rVV10 run on C15H15N3O2 [P-1, triclinic], 3 GPa finished: harmonic mean of the directional hole effective masses = 2.199 mₑ
rev-vdW-DF2 run on VHfSe3Te [Pm, monoclinic], FM ordering finished: mean atomic volume = 23.7 Å3/atom